DFT results

We ran r2SCAN on HSE06 geometries on Ir at an interstitial site in alpha-quartz SiO2 (charge +2, spin 1/2, about C1 symmetry, nucleus: Si with 4 O at 1.58 to 1.68 Å, 2.94 Å from the atom with the most spin) and found that its spin density integrated over the atom's Voronoi cell is 0.001 electrons.

When SiH3N(CH3)2* scission to SiH2N(CH3)2* + H* on Si-terminated PtSi (011) (axis convention b < a < c) precovered by 15.8 Si nm⁻² (1.58 nm² cell) is calculated with optB88-vdW//rev-vdW-DF2 (remark: the same calculation in rev-vdW-DF2 missed its lab check on clean surfaces' barriers; the surface itself rearranges; the search may have missed a lower arrangement of the layer), the intrinsic activation energy of the surface step, from the adsorbed reactant is 0.80 eV and the transition-state level on the energy profile, with the gas-phase reactant as zero is -0.40 eV.

We ran DD-RSH-CAM on Co at an interstitial site in zircon (ZrSiO4) (remark: a lower state may be missing; not converged with the cell's size; less sure for a partly filled d or f shell; the carriers may be the host's own; a charge may not be stable; this method missed its lab check) and found that its (4+/3+) charge transition level above the VBM is 0.95 eV and its (4+/3+) charge transition level below the CBM is 7.05 eV.

We ran PBEsol on HSE06 geometries on Ba on Hf's site next to Nb on Hf's site in monoclinic HfO2 [P21/c] (charge 0, spin 1/2, about C1 symmetry, nucleus: Hf with 7 O at 2.00 to 2.77 Å, 2.77 Å from the atom with the most spin) (remark: this charge is never the stable one) and found that its spin density integrated over the atom's Voronoi cell is -0.005 electrons.